r2SCAN+rVV10 predicts that NiTb₆Br₁₀ in P-1, No. 2 has a m*_DOS (electrons) of 1.1 m_e, an effective conduction band density of states (300 K) of 2.9e+19 per cm³, an energy difference between the first and second conduction bands of 0.11 eV, an effective hole mass of 1.5 m_e, a hole density-of-states effective mass of 2.2 m_e and an effective DOS Nv (T = 300 K) of 8.5e+19 per cm³.

r²SCAN gives MoSi in Pnma an interband part of Im ε(ω) at a photon energy of 0.5 eV of 9.8, an interband part of Im ε(ω) at a photon energy of 0.75 eV of 27, an interband part of Im ε(ω) at a photon energy of 1 eV of 39, an interband part of Im ε(ω) at a photon energy of 1.25 eV of 38, an interband part of Im ε(ω) at a photon energy of 1.5 eV of 32 and an interband part of Im ε(ω) at a photon energy of 2 eV of 23.

r²SCAN predicts that Y3Al5 in Cmcm has an elastic constant C44 of 23.1 GPa, an elastic constant C55 of 40.9 GPa and an elastic constant C66 of 19.2 GPa.

r²SCAN gives InAu₃Ag₄Ba₂ in P-4m2, No. 115 a real part of the dielectric constant at a wavelength of 633 nm of -10 and a dielectric loss factor ε″ at 633 nm wavelength of 9.3.

r²SCAN predicts that CdCrO4 in Cmcm has a conduction-band effective mass along b of 1.7 m_e, an effective mass of electrons along the crystallographic c axis of 2.3 m_e and an electron effective mass along [100] of 7.6 m_e.

r²SCAN gives Sc₂C₃N₆ in R-3c, No. 167 an average partial charge on scandium by Bader partitioning of 2.10 e, an average partial charge on carbon by Bader partitioning of 1.84 e and an average partial charge on nitrogen by Bader partitioning of -1.62 e.

r²SCAN predicts that PtRh₆Mo₃ in P2₁/m, No. 11 has a number of electrons in occupied 4d states per Mo atom of 5.1, an occupied Mo 4d band centre relative to EF of -2.94 eV, a number of electrons in occupied 4d states per Rh atom of 8.2, an occupied Rh 4d band centre relative to EF of -3.26 eV, a number of electrons in occupied 5d states per Pt atom of 8.8 and an occupied Pt 5d band centre relative to EF of -4.04 eV.

r²SCAN gives La2ScPt4Si3 in P-4m2 an unscreened free-carrier plasma energy ħω_p of 3.46 eV, a smallest principal value of unscreened ħω_p of 2.52 eV, an energy of the lowest plasmon mode of 15.08 eV, a solar-weighted absorptance of an optically thick sample of 48 %, a VLT (10 nm film) of 38 % and a hyperbolic bandwidth of 0.00 eV.